DFT results

cubic HfPdAuGa intermetallic in F-43m, No. 216 by r2SCAN meta-GGA → mean Bader charge (Hf) 1.82 e, mean Bader charge (Pd) -0.91 e, mean Bader charge (Au) -1.19 e, mean Bader charge (Ga) 0.28 e
tetragonal TiCo4Si2 (titanium cobalt silicide) in P42/mnm, No. 136 by r2SCAN meta-GGA → mean Bader charge (Ti) 1.47 e, mean Bader charge (Co) -0.27 e, mean Bader charge (Si) -0.19 e
tetragonal Ni2La3B2N3 in I4/mmm, No. 139 by r2SCAN meta-GGA → mean Bader charge (La) 1.71 e, mean Bader charge (Ni) -0.18 e, mean Bader charge (B) 0.54 e, mean Bader charge (N) -1.95 e
tetragonal LaTi2Ni2 intermetallic in I4/mmm, No. 139 by r2SCAN meta-GGA → mean Bader charge (La) 1.20 e, mean Bader charge (Ti) 1.06 e, mean Bader charge (Ni) -1.66 e
monoclinic Ba8Ag2Ga intermetallic in C2/m, No. 12 by r2SCAN meta-GGA → mean Bader charge (Ba) 0.75 e, mean Bader charge (Ag) -1.87 e, mean Bader charge (Ga) -2.25 e
orthorhombic Cs2AgVS4 (cesium silver vanadium sulfide) in Fddd, No. 70 by r2SCAN+rVV10 → mean Bader charge (Cs) 0.83 e, mean Bader charge (Ag) 0.36 e, mean Bader charge (V) 1.59 e, mean Bader charge (S) -0.90 e
trigonal TbAl3Cl12 (terbium aluminum chloride) in P3112, No. 151 by r2SCAN+rVV10 → mean Bader charge (Tb) 2.14 e, mean Bader charge (Al) 2.46 e, mean Bader charge (Cl) -0.79 e
trigonal Rb2GdYTe4 (rubidium gadolinium yttrium telluride) in P-3m1, No. 164 by r2SCAN+rVV10 → mean Bader charge (Rb) 0.78 e, mean Bader charge (Gd) 1.78 e, mean Bader charge (Y) 1.89 e, mean Bader charge (Te) -1.31 e
BiCoSeO6 in P-31c by r2SCAN+U → mean Bader charge (Bi) 2.15 e, mean Bader charge (Co) 1.54 e, mean Bader charge (Se) 2.87 e, mean Bader charge (O) -1.09 e
orthorhombic GdRuB2 (gadolinium ruthenium boride) in Pnma, No. 62 by r2SCAN meta-GGA → mean Bader charge (Gd) 1.51 e, mean Bader charge (Ru) -0.35 e, mean Bader charge (B) -0.58 e
orthorhombic Mg3Au4Ga4 intermetallic in Immm, No. 71 by r2SCAN meta-GGA → mean Bader charge (Mg) 1.60 e, mean Bader charge (Au) -1.58 e, mean Bader charge (Ga) 0.38 e
orthorhombic CsKLiCl3 (cesium potassium lithium chloride) in Cmcm, No. 63 by r2SCAN+rVV10 → mean Bader charge (Cs) 0.87 e, mean Bader charge (K) 0.84 e, mean Bader charge (Li) 0.90 e, mean Bader charge (Cl) -0.87 e
CoPdSb in P4/nmm by r2SCAN meta-GGA → mean Bader charge (Co) -0.05 e, mean Bader charge (Pd) -0.25 e, mean Bader charge (Sb) 0.30 e
ScMnFeC2 in I-4m2 by r2SCAN meta-GGA → mean Bader charge (Sc) 1.65 e, mean Bader charge (Mn) 0.73 e, mean Bader charge (Fe) 0.36 e, mean Bader charge (C) -1.37 e
rhombohedral HgCd4S5 (mercury cadmium sulfide) in R3m, No. 160 by r2SCAN+rVV10 → mean Bader charge (Hg) 0.59 e, mean Bader charge (Cd) 0.93 e, mean Bader charge (S) -0.86 e
monoclinic Li5PaS5 (lithium protactinium sulfide) in C2/m, No. 12 by r2SCAN meta-GGA → mean Bader charge (Li) 0.90 e, mean Bader charge (Pa) 2.36 e, mean Bader charge (S) -1.37 e
monoclinic LiPa5S8 (lithium protactinium sulfide) in C2, No. 5 by r2SCAN meta-GGA → mean Bader charge (Li) 0.91 e, mean Bader charge (Pa) 1.92 e, mean Bader charge (S) -1.31 e
Y5RhS4 in I4/mmm by r2SCAN meta-GGA → mean Bader charge (Y) 1.74 e, mean Bader charge (Rh) -2.03 e, mean Bader charge (S) -1.66 e
LaAgZnIn in F-43m by r2SCAN meta-GGA → mean Bader charge (La) 1.36 e, mean Bader charge (Ag) -0.70 e, mean Bader charge (Zn) -0.43 e, mean Bader charge (In) -0.22 e
SnAs2Se4 in R-3m by r2SCAN+rVV10 → mean Bader charge (Sn) 0.93 e, mean Bader charge (As) 0.60 e, mean Bader charge (Se) -0.53 e
monoclinic C6H5OF in P21, No. 4 by r2SCAN+rVV10 → mean Bader charge (C) 0.16 e, mean Bader charge (H) 0.19 e, mean Bader charge (O) -1.21 e, mean Bader charge (F) -0.70 e
Ba3Al2Se6 in C2/c by r2SCAN+rVV10 → mean Bader charge (Ba) 1.49 e, mean Bader charge (Al) 2.23 e, mean Bader charge (Se) -1.49 e
tetragonal La2MnAlO6 (lanthanum manganese aluminum oxide) in P4/mmm, No. 123 by r2SCAN+U → mean Bader charge (La) 2.16 e, mean Bader charge (Mn) 1.81 e, mean Bader charge (Al) 2.59 e, mean Bader charge (O) -1.46 e
monoclinic BaAgS5 (barium silver sulfide) in C2/c, No. 15 by r2SCAN+rVV10 → mean Bader charge (Ag) 0.42 e, mean Bader charge (Ba) 1.52 e, mean Bader charge (S) -0.39 e